r2SCAN run on GaNi6Zr in P4/mmm finished: Fermi-level DOS projected onto Zr 4d orbitals (per eV per Zr atom) = 0.12, Fermi-level DOS projected onto Ni 3d orbitals (per eV per Ni atom) = 0.63, Fermi-level DOS projected onto Ga 4s orbitals (per eV per Ga atom) = 0.012, Fermi-level DOS projected onto Ga 4p orbitals (per eV per Ga atom) = 0.085
r2SCAN run on La3YRu8P8 in P4/mmm finished: Fermi-level DOS projected onto La 5d orbitals (per eV per La atom) = 0.70, Fermi-level DOS projected onto La 4f orbitals (per eV per La atom) = 0.13, Fermi-level DOS projected onto Y 4d orbitals (per eV per Y atom) = 0.37, Fermi-level DOS projected onto Ru 4d orbitals (per eV per Ru atom) = 0.41, Fermi-level DOS projected onto P 3p orbitals (per eV per P atom) = 0.19
r2SCAN run on AgAl2LaPd in P4/nmm finished: Fermi-level DOS projected onto La 5d orbitals (per eV per La atom) = 1.13, Fermi-level DOS projected onto La 4f orbitals (per eV per La atom) = 0.085, Fermi-level DOS projected onto Pd 4d orbitals (per eV per Pd atom) = 0.28, Fermi-level DOS projected onto Ag 4d orbitals (per eV per Ag atom) = 0.075, Fermi-level DOS projected onto Al 3p orbitals (per eV per Al atom) = 0.64
r2SCAN run on CuNi3 in I4/mmm finished: Fermi-level DOS projected onto Ni 3d orbitals (per eV per Ni atom) = 0.92, Fermi-level DOS projected onto Cu 3d orbitals (per eV per Cu atom) = 0.22
r2SCAN run on Sr2Au3Zn in Fmmm finished: Fermi-level DOS projected onto Sr 4d orbitals (per eV per Sr atom) = 0.59, Fermi-level DOS projected onto Au 5d orbitals (per eV per Au atom) = 0.052, Fermi-level DOS projected onto Zn 3d orbitals (per eV per Zn atom) = 0.006
r2SCAN run on Y4Ga2S in C2/m finished: Fermi-level DOS projected onto Y 4d orbitals (per eV per Y atom) = 0.64, Fermi-level DOS projected onto Ga 4s orbitals (per eV per Ga atom) = 0.011, Fermi-level DOS projected onto Ga 4p orbitals (per eV per Ga atom) = 0.19, Fermi-level DOS projected onto S 3p orbitals (per eV per S atom) = 0.037
r2SCAN run on NiP2Zr2 in P63/mmc finished: Fermi-level DOS projected onto Zr 4d orbitals (per eV per Zr atom) = 0.28, Fermi-level DOS projected onto Ni 3d orbitals (per eV per Ni atom) = 0.092, Fermi-level DOS projected onto P 3p orbitals (per eV per P atom) = 0.027
r2SCAN run on Au2SbTb5 in I4/mcm finished: Fermi-level DOS projected onto Tb 5d orbitals (per eV per Tb atom) = 0.90, Fermi-level DOS projected onto Au 5d orbitals (per eV per Au atom) = 0.080, Fermi-level DOS projected onto Sb 5s orbitals (per eV per Sb atom) = 0.019, Fermi-level DOS projected onto Sb 5p orbitals (per eV per Sb atom) = 0.16
r2SCAN run on AlMg14Si in P-6m2 finished: Fermi-level DOS projected onto Al 3p orbitals (per eV per Al atom) = 0.53, Fermi-level DOS projected onto Si 3p orbitals (per eV per Si atom) = 0.67
r2SCAN run on LaPtZn3 in Cmcm finished: Fermi-level DOS projected onto La 5d orbitals (per eV per La atom) = 0.59, Fermi-level DOS projected onto La 4f orbitals (per eV per La atom) = 0.084, Fermi-level DOS projected onto Pt 5d orbitals (per eV per Pt atom) = 0.12, Fermi-level DOS projected onto Zn 3d orbitals (per eV per Zn atom) = 0.006
r2SCAN run on Sc4SiZn3 in R-3m finished: Fermi-level DOS projected onto Sc 3d orbitals (per eV per Sc atom) = 1.08, Fermi-level DOS projected onto Zn 3d orbitals (per eV per Zn atom) = 0.019, Fermi-level DOS projected onto Si 3p orbitals (per eV per Si atom) = 0.055
r2SCAN run on In4IrPd2 in I4/mmm finished: Fermi-level DOS projected onto Ir 5d orbitals (per eV per Ir atom) = 1.23, Fermi-level DOS projected onto Pd 4d orbitals (per eV per Pd atom) = 0.29, Fermi-level DOS projected onto In 5s orbitals (per eV per In atom) = 0.075, Fermi-level DOS projected onto In 5p orbitals (per eV per In atom) = 0.40
r2SCAN run on Nb5Ni in Cmmm finished: Fermi-level DOS projected onto Nb 4d orbitals (per eV per Nb atom) = 0.70, Fermi-level DOS projected onto Ni 3d orbitals (per eV per Ni atom) = 0.72
r²SCAN+rVV10 run on Bi3La2Sn3 in Pmmm finished: Fermi-level DOS projected onto La 5d orbitals (per eV per La atom) = 0.48, Fermi-level DOS projected onto La 4f orbitals (per eV per La atom) = 0.21, Fermi-level DOS projected onto Sn 5s orbitals (per eV per Sn atom) = 0.094, Fermi-level DOS projected onto Sn 5p orbitals (per eV per Sn atom) = 0.53, Fermi-level DOS projected onto Bi 6s orbitals (per eV per Bi atom) = 0.044, Fermi-level DOS projected onto Bi 6p orbitals (per eV per Bi atom) = 0.50
r²SCAN+U run on Pu7AsBr12 in R-3 finished: Fermi-level DOS projected onto Pu 6d orbitals (per eV per Pu atom) = 0.23, Fermi-level DOS projected onto Pu 5f orbitals (per eV per Pu atom) = 1.40, Fermi-level DOS projected onto As 4s orbitals (per eV per As atom) = 0.001, Fermi-level DOS projected onto As 4p orbitals (per eV per As atom) = 0.077, Fermi-level DOS projected onto Br 4p orbitals (per eV per Br atom) = 0.028
r2SCAN run on AuGaMgY in F-43m finished: Fermi-level DOS projected onto Y 4d orbitals (per eV per Y atom) = 0.40, Fermi-level DOS projected onto Au 5d orbitals (per eV per Au atom) = 0.068, Fermi-level DOS projected onto Ga 4s orbitals (per eV per Ga atom) = 0.031, Fermi-level DOS projected onto Ga 4p orbitals (per eV per Ga atom) = 0.39
r²SCAN+rVV10 run on Sc2Te4Zn spinel finished: Fermi-level DOS projected onto Zn 3d orbitals (per eV per Zn atom) = 0.001, Fermi-level DOS projected onto Sc 3d orbitals (per eV per Sc atom) = 0.023, Fermi-level DOS projected onto Te 5s orbitals (per eV per Te atom) = 0.00, Fermi-level DOS projected onto Te 5p orbitals (per eV per Te atom) = 0.041
r²SCAN+U run on Ba3CuFe2O9 in C2/m finished: Fermi-level DOS projected onto Ba 5d orbitals (per eV per Ba atom) = 0.021, Fermi-level DOS projected onto Cu 3d orbitals (per eV per Cu atom) = 0.10, Fermi-level DOS projected onto Fe 3d orbitals (per eV per Fe atom) = 0.084, Fermi-level DOS projected onto O 2p orbitals (per eV per O atom) = 0.49
r2SCAN run on Mg2Pt9W in P4/mmm finished: Fermi-level DOS projected onto W 5d orbitals (per eV per W atom) = 0.61, Fermi-level DOS projected onto Pt 5d orbitals (per eV per Pt atom) = 0.65
r2SCAN run on AuCa2In2Pd3 in P3m1 finished: Fermi-level DOS projected onto Ca 3d orbitals (per eV per Ca atom) = 0.29, Fermi-level DOS projected onto Pd 4d orbitals (per eV per Pd atom) = 0.18, Fermi-level DOS projected onto Au 5d orbitals (per eV per Au atom) = 0.072, Fermi-level DOS projected onto In 5s orbitals (per eV per In atom) = 0.071, Fermi-level DOS projected onto In 5p orbitals (per eV per In atom) = 0.73
r2SCAN run on scandium digermanide in I41/amd finished: Fermi-level DOS projected onto Sc 3d orbitals (per eV per Sc atom) = 0.56, Fermi-level DOS projected onto Ge 4s orbitals (per eV per Ge atom) = 0.031, Fermi-level DOS projected onto Ge 4p orbitals (per eV per Ge atom) = 0.27
r2SCAN run on BTaTi2 in Cmcm finished: Fermi-level DOS projected onto Ti 3d orbitals (per eV per Ti atom) = 1.12, Fermi-level DOS projected onto Ta 5d orbitals (per eV per Ta atom) = 0.68, Fermi-level DOS projected onto B 2p orbitals (per eV per B atom) = 0.14
r2SCAN run on IrPd5V2 in Amm2 finished: Fermi-level DOS projected onto V 3d orbitals (per eV per V atom) = 1.26, Fermi-level DOS projected onto Ir 5d orbitals (per eV per Ir atom) = 0.69, Fermi-level DOS projected onto Pd 4d orbitals (per eV per Pd atom) = 0.39
r2SCAN run on Ga6Hf10N in P-31m finished: Fermi-level DOS projected onto Hf 5d orbitals (per eV per Hf atom) = 1.12, Fermi-level DOS projected onto Ga 4s orbitals (per eV per Ga atom) = 0.008, Fermi-level DOS projected onto Ga 4p orbitals (per eV per Ga atom) = 0.21, Fermi-level DOS projected onto N 2p orbitals (per eV per N atom) = 0.13